PBEsol predicts that Nb2PbSn2TiZr3 [#38] has an atomic volume of 20.8 A^3/atom.